According to G0W0 from r2SCAN + r2SCAN relaxation energies, substitutional tin on the silicon site in zircon-type hafnium silicate (remark: the host's gap may be too narrow; not converged with the cell's size; not checked against measurements) has a (0/-2) CTL above the VBM of 5.83 eV.
According to rev-vdW-DF2, one S-for-Si substitution 1.9 Å deep in NbSi2(10-12) with Si termination has a S z-coordinate relative to the top atoms of the clean slab (positive towards vacuum) of -1.71 Å, a shift of S from its lattice site of 0.21 Å, a r(S–nearest Nb) of 2.48 Å, a r(S–nearest Si) of 2.51 Å, a net Bader charge of S of -1.04 e and a maximum displacement of the host atoms of 0.37 Å.
At the LAK on r2SCAN geometries level, an In atom (bonded to 5 O; 2.91 Å from the defect) at an O vacancy (charge +2; the missing O was bonded to 1 In and 2 Ga; nearest metals Ga at 2.1 Å, Ga at 2.3 Å, Ga at 2.5 Å, In at 2.9 Å and Ga at 2.9 Å) in amorphous multicomponent oxide with In, Ga and Zn cations in a mole ratio of 1:4:1 (remark: such values missed their lab check, which had only other elements; a learned potential made the glass) shows a ¹¹⁵In NQCC (C_Q) of -152 MHz.
According to rev-vdW-DF2, CH3OH adsorbed on Si-terminated IrSi(011) (axes b < a < c) has a closest O(ads)–Si(surf) contact of 1.93 Å, a longest C–H bond in the adsorbed species of 1.10 Å, a C–O bond distance in the adsorbate of 1.47 Å and an O–H bond distance in the adsorbate of 0.99 Å.
At the LAK on r2SCAN geometries level, a Ga atom (neighbours O at 1.88, 1.91, 1.93, 1.99 and 1.99 Å; nearest metal In at 2.71 Å; 4.28 Å from the defect) at an O vacancy (charge +1; the missing O was bonded to 3 Ga; nearest metals Ga at 1.7 Å, Ga at 1.9 Å, Ga at 2.6 Å, Ga at 3.4 Å and Zn at 3.4 Å) in amorphous In-Ga-Zn oxide (In:Ga:Zn = 1:2:1) (remark: not checked against measurements; a learned potential made the glass; the isotropic part lacks core polarization; this form is never the stable one in HSE06) shows an isotropic ⁶⁹Ga hyperfine interaction A_iso of 21.8 MHz, a ⁶⁹Ga hyperfine tensor eigenvalue closest to zero of 19.8 MHz, a principal value of A(⁶⁹Ga) with the second-largest magnitude of 20.3 MHz and a principal ⁶⁹Ga HFCC (largest in magnitude) of 25.4 MHz.
According to DFT-r2SCAN, an O atom (neighbours In at 2.10 Å (which has 5 O), In at 2.25 Å (4 O), In at 2.41 Å (6 O), In at 2.42 Å (6 O); 2.83 Å from the defect) at an O vacancy (charge +1; the missing O was bonded to 3 In; nearest metals In at 2.1 Å, In at 2.5 Å, In at 2.6 Å, In at 3.1 Å and In at 3.3 Å) in amorphous In-Zn mixed oxide with a molar In-to-Zn ratio of 5:1 (remark: a learned potential made the glass; it may ionize in a larger cell; this form is never the stable one in HSE06) has a s-like net spin within the atom's PAW radius of 0.008 electrons and a spin-up minus spin-down p occupancy of the atom's PAW sphere of 0.073 electrons.
At the RPBE//r2SCAN+rVV10 level, the reaction 1/2 F2(g) → F(surface) on InP (110) surface, bare before adsorption, with 8.2 × 10¹⁴ F atoms/cm² adsorbed (1.47 nm² slab cell) (remark: r2SCAN+rVV10 missed its lab check on metals; a rebuilt layer, which a real surface needn't reach) shows a mean reaction energy between zero coverage and this coverage of -3.08 eV and a coverage-averaged reaction energy, 5.4 nm⁻² → this coverage of -3.21 eV.
At the DFT-r2SCAN level, an O atom (bonded to 3 In; to 4 In without the defect; 3.93 Å from the defect) at an O vacancy (charge +2; the missing O was bonded to 2 In and 1 Ga; nearest metals In at 2.0 Å, In at 2.2 Å, Ga at 2.3 Å, In at 3.6 Å and Zn at 3.8 Å) in amorphous multicomponent oxide with In, Ga and Zn cations in a mole ratio of 10:1:1 (remark: not checked against measurements; a learned potential made the glass; includes a lasting rearrangement of the glass; without the cell's charged background, about 0.2 eV higher per unit of positive charge; with the core hole its sign may differ) shows an initial-state O 1s core-level binding energy shift relative to the O average in the defect-free film of -0.76 eV and an initial-state ΔBE(O 1s) vs. the same atom without the defect of -0.24 eV.
According to rev-vdW-DF2, the reaction BHN(C(CH3)(NCH3))(CH3)* → Me-amd* + BH* on Ru(10-15) (Me-amd: N,N'-dimethylacetamidinate) (remark: the barrier may be far too high, as the path may not begin at the reactant's lowest pose) has a breaking B-N bond distance at the TS of 2.14 Å, a magnitude of the imaginary vibrational wavenumber at the saddle point, slab kept rigid of 233 cm^-1, a Q_ads^TS (Bader, net) of -0.37 e and a ΔZPE‡ (forward) of -0.04 eV.
At the DD-PBE0 level, an interstitial O2 molecule in amorphous Ga-Zn oxide (Ga:Zn = 2:1) (at a site beside a void where it rests at charge 0 as a triplet O2 molecule, with O bonded to no metal, and O bonded to Zn at 2.49 Å, Fermi level at the conduction band minimum, against O2 gas) (remark: a learned potential made the glass; not checked against measurements, and a related check on crystals missed; without dispersion; one site in one model) shows a formation energy of the defect in the 0 charge state of 0.83 eV, a formation energy of the defect in the -1 charge state of -1.37 eV and a formation energy of the defect in the -2 charge state of -3.35 eV.
At the ωB97M-V/SMD//B3LYP-D4 level, the fourth transition state in the aqueous cleavage of the Si-O bond of Si(OH)2-O in the ring Si(OH)2O(Si(OH)2O)3 (a cluster model of SiO2) by HF2⁻ (3 further explicit waters, etchant at 1 mol/L, associative path; at this point: Si-O breaks) shows a bond order (Wiberg) of the Si–O linkage to the departing fragment of 0.23, a net atomic charge of the silicon centre from intrinsic atomic orbitals of 1.96 e and an intrinsic atomic orbital (IAO) charge of the departing oxygen of -0.88 e.
At the HSE06 ΔSCF level, an O atom (bonded to 3 Hf at 2.02 to 2.52 Å; 1.5 Å into the amorphous HfO2 from the interface) in a stack of HfO2/Ga-terminated GaAs(001) (remark: atoms' shifts narrowly missed their lab check; one small model of the interface) shows an O 1s BE shift (reference: mean peak position inside the amorphous HfO2 film) of -0.26 eV.